Simulation summary

Compound, Functional, Work of separation [J/m²], Shortest distance across [Å], Interface dipole [eV]
cubic calcium fluoride (110) on top of cubic TbNiSb(110), r²SCAN+rVV10, 0.80, 2.32, -2.22